DFT results

| formula | functional | d-band centre of top-layer Mo relative to the Fermi level [eV] |
|---|---|---|
| Mo(110) under 1.5% of biaxial compression | r2SCAN+rVV10 | -0.24 |